DFT results

The (100) surface of tetragonal CoGa3 [P42/mnm, tetragonal] (t_film = 12.5 Å) was studied in PBE, where its mean distance to the nearest neighbour equals 2.375 Å, its distance between the film's outermost nuclei equals 11.51 Å and its shortest distance between two atoms equals 2.302 Å.